Calculated properties

Compound, Case, Functional, Remark, Energy change on segregation from an interstitial site in bulk TaN (negative if energetically favourable) [eV]
interstitial O at the Σ7 (21-30) twin boundary in WC-type TaN, "most stable interstitial site, one solute atom per 0.90 nm²", DFT-r2SCAN, not checked against measurements, -4.00